Simulation summary

According to HISS, an Al atom occupying a Ni lattice site (site 2 of 3) in tetragonal Fe$_{3}$Pt$_{2}$Ni$_{5}$ in P4/mmm (20% Al substitution) has an electronic density of states near the Fermi level (within about 0.4 eV) of 0.305 states/eV per atom, a DOS spin polarization near E$_{F}$ of -31.16 %, a M$_{tot}$ per cell of 13.23 Bohr magnetons and a largest local spin magnetic moment μ$_{spin}$ of 3.443 Bohr magnetons.

According to HSE06+D3, monoclinic Sn$_{3}$PtS$_{8}$ in P2/m has a lattice parameter a of 5.931 angstrom, a unit cell dimension b of 3.619 angstrom, a c of 12.47 angstrom, a ρ$_{calc}$ of 5.010 g/cm^3, a ⟨d$_{NN}$⟩ of 2.476 angstrom and a β (conventional cell) of 90.51 °.

At the DFT-r2SCAN level, the (100) face of tetragonal La$_{2}$Pd$_{2}$In in P4/mbm (film 7.8 angstroms in thickness) (remark: doubtful) shows an electronic density of states near the Fermi level (within about 0.2 eV) of 0.671 states/eV per atom.

According to EAM (force field), tetragonal Co$_{2}$Pt$_{4}$AuCu in P4mm has a VRH shear modulus G of 51.46 GPa, a Young's modulus E in the Hill approximation of 142.9 GPa, an elastic stiffness coefficient c$_{11}$ of 327.4 GPa, an elastic stiffness coefficient c$_{12}$ of 167.9 GPa, an elastic stiffness coefficient c$_{13}$ of 195.3 GPa and an elastic stiffness coefficient c$_{33}$ of 208.5 GPa.

At the HISS level, MoNi2Si2 in P4/mbm shows an electronic density of states near the Fermi level (within about 0.4 eV) of 0.103 states/eV per atom.

According to DFT-HSE06, the (110) face of monoclinic Sc$_{4}$Te$_{4}$Se in C2/m (film 15.1 angstroms in thickness) has a work function of 3.63 eV.

At the DFT-PBEsol level, orthorhombic Mn$_{2}$CoAl$_{2}$B$_{2}$ in Cmmm shows an E$_{f}$ of -0.56 eV per atom.

At the DFT (LDA) level, Y substituting for La (12-fold site) in La2Zn2Al3 in Cmcm (25% Y) shows an electronic density of states near the Fermi level (within about 0.4 eV) of 0.568 states/eV per atom.

At the DFT-PBEsol level, triclinic CuCoCl$_{3}$I in P1 shows a c of 6.244 angstrom, a ρ$_{calc}$ of 3.642 g/cm^3, a ⟨d$_{NN}$⟩ of 2.242 angstrom and an avg. distance from I to its 2 NNs of 2.514 angstrom.

At the v2-sregTM level, the (100) face of monoclinic Nb$_{2}$Te$_{3}$ in C2/m (film 18.6 angstroms in thickness) shows an electronic density of states near the Fermi level (within about 0.2 eV) of 0.559 states/eV per atom.

According to HISS, the (010) surface of Pb7S5Se2 in P-1 (8.5 Å film) has an electron affinity of 3.71 eV.

According to r2SCAN+rVV10, tetragonal Ti$_{5}$Te$_{4}$ in I4/m has an electronic density of states near the Fermi level (within about 0.4 eV) of 0.849 states/eV per atom.